First-principles data

KAgScCl5 (C2/c) was studied in r2SCAN+rVV10, where its EFG Vzz (K) equals -1.88 ×10²¹ V/m², its quadrupole asymmetry parameter for potassium equals 0.40, its K quadrupolar coupling constant CQ (absolute value) equals 2.74 MHz, its highest nuclear quadrupole resonance frequency of potassium equals 1.41 MHz, its EFG Vzz (Ag) equals 5.65 ×10²¹ V/m² and its quadrupole asymmetry parameter for silver equals 0.62.